Calculated properties

triclinic C₁₂H₁₄N₂O₄Zn (P1̄) | HSE06 | theoretical lowest direct bandgap: 2.57 eV | theoretical band gap including spin-orbit coupling: 2.57 eV
triclinic Li₄FeWTe₂O₁₂ (P1) | r2SCAN+U shifted to the HSE06 gap | 589 nm refractive index along an indicatrix axis inclined at 12° to a: 2.20 | 589 nm refractive index along an indicatrix axis inclined at 23° to b: 2.26 | 589 nm refractive index for polarization 21° off the c-axis: 2.37
triclinic SeF (P1) | r2SCAN+rVV10 | E_form: -1.11 eV per atom
orthorhombic LaRhSb (lanthanum rhodium antimonide) (Pnma) | r2SCAN | Rh–Sb nearest-neighbor distance: 2.72 Å | La–Rh nearest-neighbor distance: 3.14 Å